Computed values

## CuPt-ordered In₀.₅Al₀.₅P (space group R3m), neutral V_{P} (next to 3 Al and 1 In), 28-atom cell, from the pure elements
BLYP results
remark: doubtful: it includes the strain energy of another functional's geometry
energy of formation: 3.3 eV